cubic AlSb, tin replacing antimony, charge state -1 by DFT (r2SCAN) -> interatomic separation r(Sn-Al) for the 4 Al atoms closest to Sn 2.63 Å, Sn–Al stretching force constant for the 4 nearest Al neighbors 6.0 eV/Å²